First-principles data

Task: estimate the DFT-r2SCAN result for a Ga atom (with a share of the trapped electrons; neighbours O at 1.86, 1.87 and 1.99 Å; nearest metal In at 2.64 Å; 4.09 Å from the defect) at interstitial H (charge -1; as a hydroxyl; nearest metals In at 2.5 Å, Ga at 2.6 Å, In at 2.6 Å, In at 2.7 Å and In at 3.3 Å) in amorphous In-Ga oxide (In:Ga = 2:1) (remark: such values missed their lab check; a learned potential made the glass; metals trap two of the electrons, and in HSE06 such forms are almost never as stable as charge +1; the sign means little, as η is near 1).
Answer: quadrupole coupling C_Q of ⁷¹Ga -28.6 MHz and field-gradient asymmetry η 0.96

Task: estimate the DFT-r2SCAN result for a Ga atom (bonded to 5 O; 3.63 Å from the defect) at an O vacancy holding one H (charge -1; as H on metal; the missing O was bonded to 1 In and 2 Ga; nearest metals In at 1.8 Å, Ga at 1.8 Å, Ga at 2.4 Å, Ga at 3.2 Å and Ga at 3.3 Å) in amorphous In-Ga-Zn-O (In:Ga:Zn = 1:4:1) (remark: such values missed their lab check; a learned potential made the glass; metals trap two of the electrons, and in HSE06 such forms are almost never as stable as charge +1).
Answer: quadrupole coupling C_Q of ⁷¹Ga -16.1 MHz and field-gradient asymmetry η 0.25

Q: What does HSE06 on r²SCAN geometries give for a Ga atom (bonded to 5 O; to 4 O without the defect; 3.50 Å from the defect) at an O vacancy holding one H (charge -1; as H on metal; the missing O was bonded to 2 Ga and 1 Zn; nearest metals Ga at 1.4 Å, Ga at 1.8 Å, Zn at 2.8 Å, Ga at 3.2 Å and Ga at 3.3 Å) in amorphous oxide of Ga and Zn in the atomic ratio 5:1 (remark: such values missed their lab check; a learned potential made the glass; metals trap two of the electrons)?
A: The quadrupole coupling C_Q of ⁷¹Ga is 13.2 MHz.

Task: estimate the DFT-r2SCAN result for a Ga atom (neighbours O at 1.85, 1.88 and 1.92 Å; H at 1.59 Å; nearest metal Ga at 3.16 Å; 1.59 Å from the defect) at an O vacancy holding one H (charge +1; as H on metal; the missing O was bonded to 2 Ga and 1 Zn; nearest metals Ga at 1.6 Å, Zn at 2.4 Å, Ga at 2.4 Å, Ga at 3.1 Å and Ga at 3.1 Å) in amorphous oxide of Ga and Zn in the atomic ratio 2:1 (remark: such values missed their lab check; a learned potential made the glass).
Answer: quadrupole coupling C_Q of ⁷¹Ga 18.6 MHz and field-gradient asymmetry η 0.86